First-principles data

## TaWNbP3 in Cm
r2SCAN meta-GGA results
enthalpy of formation: -0.85 eV atom⁻¹

## Cs2PbHgBr6 in P4/mmm
WC results
remark: doubtful: it includes the strain energy of another functional's geometry
enthalpy of formation: -1.26 eV atom⁻¹

## TiVO4 in I-4m2, initial space group: Pmn21
DFT (PBEsol) results
enthalpy of formation: -2.74 eV atom⁻¹

## Sn2SbAuTe5 in P3m1
rev-vdW-DF2 results
enthalpy of formation: -0.14 eV atom⁻¹

## Zn6Te5Se in P31m
r2SCAN meta-GGA results
enthalpy of formation: -0.60 eV atom⁻¹

## PbTi2ZrO6 in P4/mmm
DFT (PBEsol) results
enthalpy of formation: -2.46 eV atom⁻¹

## TmNi9Sn2 in P4/mbm
DFT (PBE) results
enthalpy of formation: -0.24 eV atom⁻¹

## Sc5Y2N7 in R-3m
DFT (PBE) results
enthalpy of formation: -1.82 eV atom⁻¹